* F3 H3 O3 Y2 (P-6): r2SCAN+rVV10 atomic volume 10.1 Å³ per atom
* Ag4 Ca1 La4 Mg1 (P4/m): r²SCAN bulk modulus K 47 GPa
* barium copper sulfur fluoride (Cmcm): HSE06 calculated min. direct gap 2.33 eV; vs experiment: BaCuSF (P4/nmm): band gap 3.2 eV (298 K, bulk, undoped)
* hexagonal close-packed lithium metal: r²SCAN formation energy per atom 0.00 eV per atom
* LaTaO4 (Cmc21): PBEsol, quasi-harmonic to first order average linear thermal expansion coefficient at 300 K (PBEsol) 4.0 ppm/°C, linear thermal expansivity α averaged from 300 K to 1000 K using the PBEsol functional 5.0 ppm/°C, thermodynamic Gruneisen parameter γth from PBEsol at T = 300 K 0.56; vs experiment: LaTaO4 (layered perovskite): linear thermal expansion coefficient 5.33 10⁻⁶/K (dilatometry)
* Cl6 Cr1 Tl2 V1 (C2): r²SCAN crystallographic density Dx 4.71 g/cm3, signed distance to the hull of all other phases (positive above) 2 meV/atom, cohesive energy of the solid 3.44 eV per atom
* Gd2 Pd2 Pt5 (C2): r²SCAN crystallographic density Dx 15.47 g/cm3, signed distance to the hull of all other phases (positive above) 0 meV/atom, cohesive energy of the solid 5.84 eV per atom, DOS(EF) 0.46 per eV per atom
* Au1 La1 Si1 (P2_13): r²SCAN atomic volume 23.7 Å³ per atom
* Be1 Li1 P2 Sc1 (P3m1): r²SCAN crystallographic density Dx 2.66 g/cm3, cohesive energy of the solid 4.22 eV per atom
* Be4 Mg1 S5 (I-4): r²SCAN calculated VBM–CBM gap 3.73 eV
* Co2 H1 Na1 O4 (P-3m1): r²SCAN calculated VBM–CBM gap 1.72 eV
* Ni2As (P-62m): r²SCAN crystallographic density Dx 8.70 g/cm3, cohesive energy of the solid 4.27 eV per atom, DOS(EF) 0.68 per eV per atom